Crystal; Symmetry; Theory; Result
Cu₃Au₄Ga; Cmmm; DFT-r2SCAN; "states at the Fermi level per eV per atom of its element (Cu 3d) 0.10; states at the Fermi level per eV per atom of its element (Au 5d) 0.084; states at the Fermi level per eV per atom of its element (Ga 4s) 0.078; states at the Fermi level per eV per atom of its element (Ga 4p) 0.40"
V₃Ni₂N; P4₁32; DFT-r2SCAN; states at the Fermi level 0.94 per eV per atom